Calculated properties

r2SCAN+rVV10 run on trigonal SiBO3Cl (P-3, #147) finished: heat of formation = -2.5 eV per atom
r2SCAN+U run on hexagonal CoSrO3 (P63/mmc, #194) finished: heat of formation = -1.9 eV per atom